At the r2SCAN + spin-orbit coupling level, VFeRuSi (F-43m, No. 216) shows a magnetic anisotropy constant K of -0.45 MJ/m³ and a magnetocrystalline anisotropy (MCA) of -0.14 meV per magnetic atom.